Computed values

Compound, Space group, Functional, Energy of mixing from CuAlSe2 and CuAlS2 in the I-42d structure [meV/atom]
Cu2Al2Se3S, C2, r²SCAN+SOC, 4.353